Computed values

Compound, Symmetry, Case, Functional, Remark, Result
monoclinic hafnium(IV) oxide, "P21/c, no. 14", "Cu interstitial defect next to Mg on the Hf site (Cu(i)–Mg(Hf)), charge -1, atom: O with 2 Hf at 2.02 to 2.11 Å, 1 Mg at 2.10 Å and 1 Cu at 2.16 Å, 2.1 Å from the defect", r2SCAN, -, net Bader charge on O in the ground state -1.33 e; change in O Bader charge relative to the perfect crystal -0.03 e
α-cristobalite SiO2(101) slab bearing 4.9 single silanols (≡Si-OH) per square nanometer of surface, -, "band of the O-H stretch of hydrogen-bonded OH bonded to Si (mixed with the O-H stretch of weakly hydrogen-bonded OH bonded to Hf and Si; the lower in wavenumber of 2 such; one mode per cell) at the reacting site after the step O-HfCl3* + HCOOH → O-HfCl2(O2CH)* + HCl (earlier: HfCl4 binds at O-H and loses Cl as HCl), 1.6 nm² surface cell", r2SCAN+rVV10, such values missed their lab check in r2SCAN+rVV10; the product may have lower forms, "harm. freq. 3611 cm-1; harmonic freq. (deuterated, H → D) 2629 cm-1"